[transition-state theory on r²SCAN+rVV10] clean Co(0001), HfCl4 adsorbed on a full inhibitor layer of acetylacetone (enol) (bound by Hacac → C5H7O2* + ½ H2; 2.7 per nm²), less one molecule per cell,, lateral cell area: 1.47 nm² (remark: not checked against measurements; with estimated vibrations): Arrhenius desorption activation energy of the intact molecule at 250 °C = 2.38 eV, log10 of the attempt frequency for molecular desorption in s⁻¹ at 250 °C = 17.5, base-10 logarithm of the rate constant for desorption of the intact molecule in s⁻¹ at 150 °C = -10.9, base-10 logarithm of the rate constant for desorption of the intact molecule in s⁻¹ at 250 °C = -5.5, base-10 logarithm of the rate constant for desorption of the intact molecule in s⁻¹ at 350 °C = -1.8